DFT results

Si3Sn2Ge (space group Cm) by DFT-PBEsol -> mixing enthalpy with respect to Cm SiGe and Cm SiSn 3.875 meV/atom